- amorphous In-Ga oxide (In:Ga = 1:5), Ga atom (with a share of the trapped electrons; neighbours O at 1.87, 1.88 and 1.91 Å; nearest metal Ga at 2.38 Å; 4.16 Å from the defect) at interstitial H (charge -1; as a hydroxyl; nearest metals Ga at 2.6 Å, Ga at 2.6 Å, Ga at 2.8 Å, Ga at 2.8 Å and In at 3.0 Å): DFT (r2SCAN) (remark: not checked against measurements; a learned potential made the glass; the structure isn't a minimum in HSE06; metals trap two of the electrons, and in HSE06 such forms are almost never as stable as charge +1; includes a lasting rearrangement of the glass; without the cell's charged background, about 0.2 eV higher per unit of positive charge; with the core hole its sign may differ) initial-state Ga 1s core-level binding energy shift relative to the Ga average in the defect-free film 0.05 eV, initial-state Ga 1s core-level binding energy shift relative to the same atom in the defect-free structure -0.42 eV
- amorphous Ga-Zn oxide (Ga:Zn = 2:1), Ga atom (bonded to 4 O; 2.71 Å from the defect) at interstitial H (charge -1; as a hydroxyl; nearest metals Ga at 2.5 Å, Zn at 2.5 Å, Ga at 2.5 Å, Ga at 2.7 Å and Ga at 2.8 Å): DFT (r2SCAN) (remark: not checked against measurements; a learned potential made the glass; metals trap two of the electrons; without the cell's charged background, about 0.2 eV higher per unit of positive charge; with the core hole its sign may differ) initial-state Ga 1s core-level binding energy shift relative to the Ga average in the defect-free film -0.33 eV, initial-state Ga 1s core-level binding energy shift relative to the same atom in the defect-free structure -0.26 eV